First-principles data

HSE06+rVV10 on r2SCAN+rVV10 geometries gives one Co atom on free-standing graphene with a single C vacancy, at 6% biaxial tension (remark: the same calculation in r2SCAN+rVV10 missed its lab check) a binding energy at the global-minimum site with respect to the free atom, positive if bound of 6.86 eV, a relative energy of the permeation transition state (reference: isolated atom) of -5.63 eV, a lowest-energy-site energy with respect to an adatom on the pristine monolayer of -6.15 eV and an energy relative to an adatom on the pristine sheet at the transition state for passing through of -4.92 eV.
vdW-DF2 predicts that iPrOH adsorbed on bare TiN(100) (coverage 0.86 per nm², intact) has a shortest bond length between an O atom of the adsorbate and an Ti atom of the surface of 2.34 Å.
PBEsol on r2SCAN+rVV10 geometries gives a freestanding (-111)-oriented monoclinic ZrO2 (P21/c) thin film with a thickness of 6 cation layers (2 Zr of the outermost cation layer replaced by Gd, with 1 O vacancy, per 44 Å² cell, no adsorbates) (remark: the same calculation in r2SCAN+rVV10 missed its lab check) an E_seg vs. mid-film position (negative = favourable) of -0.992 eV per Gd.
r2SCAN+rVV10 predicts that a regular Si-Ge bond near the interface of SiO2 on Ge(001) (0.2 Å into the amorphous SiO2 from interface 2, total charge 0, reaction: Si-Ge + H2 → Si-H + H-Ge) (remark: one path at one site in one model; not checked against measurements) has a backward barrier of 1.25 eV.
ωB97M-V//r2SCAN+rVV10 gives the reaction O-H* + HfCp2Cl2 → O-Hf(C5H5)Cl2* + CpH (HfCp2Cl2 = dichlorobis(cyclopentadienyl)hafnium) on hydroxylated monoclinic ZrO2 (-111) surface with a bridging OH density of 4.5 nm⁻² (1.33 nm² supercell) (remark: r2SCAN+rVV10 missed its lab check on barriers; a higher saddle may lie on the way; a lower path may exist; includes a rearrangement of the surface; other bonds change too) an ETS − EIS, with the adsorbed state as initial state (IS) of 1.45 eV.
LAK on r2SCAN geometries predicts that a Ga atom (neighbours O at 1.82, 1.83 and 1.89 Å; nearest metal Ga at 2.66 Å; 4.67 Å from the defect) with the most spin in its sphere at an O vacancy holding one H (charge 0; as H on metal; the missing O was bonded to 2 Ga and 2 Zn; nearest metals Zn at 1.8 Å, Ga at 1.9 Å, Zn at 2.2 Å, Ga at 2.3 Å and Ga at 3.2 Å) in a-GaZnO (Ga:Zn = 5:1) (remark: not checked against measurements; a learned potential made the glass; the isotropic part lacks core polarization; this form is never the stable one in HSE06) has a ⁶⁹Ga isotropic hyperfine coupling constant of 1617 MHz, a smallest-magnitude principal value of the ⁶⁹Ga hyperfine tensor of 1538 MHz, an intermediate-magnitude ⁶⁹Ga A-tensor principal component of 1543 MHz and a largest-magnitude ⁶⁹Ga A-tensor principal component of 1769 MHz.
r2SCAN predicts that Sn on the Hf site in tetragonal hafnium oxide has a net atomic charge of Sn from Bader analysis, defect charge state 0 of 2.56 e and a net atomic charge of Sn from Bader analysis, defect charge state -2 of 1.54 e.
ωB97M-V//r2SCAN+rVV10 gives the reaction N-H* + Mo(cht)(CO)3 → N-Mo(CO)3(cht·H)* (Mo(cht)(CO)3 = tricarbonyl(cycloheptatriene)molybdenum) on a-Si3N4 with 4.3 NH2/nm² and 4.3 NH/nm² (1.16 nm² supercell) (remark: not checked against measurements; its edge-sharing tetrahedra may be unusually reactive; one patch of a glass that a learned potential made; the slab has a lower form) an energy change of reaction from isolated reactants to adsorbed products of 0.32 eV.